Calculations on Ru(cymene) adsorbed on Ru(10-11) (cymene: p-cymene) with rev-vdW-DF2 yield a shortest bond from adsorbate Ru to surface Ru of 2.54 Å, a longest Ru-C bond length within the adsorbate of 2.33 Å and a longest C-C bond length within the adsorbate of 1.53 Å.